Simulation summary

We ran r²SCAN on a-HfO2/a-InGaZn4O7 interface with a nearby oxygen vacancy (1.8 Å into the amorphous HfO2 from interface 1, total charge +2, reaction: H in the O vacancy + H on a nearby anion → the vacancy + H2) (remark: one path at one site in one model; may include a change elsewhere in the stack; the reactants have a lower arrangement; only H's modes are counted, with one too many at the saddle; not checked against measurements) and found that its zero-point vibrational energy (ZPVE) correction to the forward barrier height, with H is -0.003 eV, its zero-point energy of the transition state minus that of the reactant state, with deuterium is -0.002 eV, its ΔZPE of the reverse barrier with hydrogen is 0.019 eV, its ΔZPE‡_rev (D) is 0.013 eV, its reaction-energy shift from zero-point motion for ¹H is -0.021 eV and its reaction ZPE change, products minus reactants, with D is -0.015 eV.

When one H trapped in an O vacancy in amorphous In2O3 is calculated with HSE06 (relaxed in HSE06) (remark: a learned potential made the glass; not checked against measurements; in r2SCAN it would probably ionise first at most sites), the site-to-site standard deviation of the lowest H hopping barrier, metal-to-metal hops, q = +1 is 0.60 eV.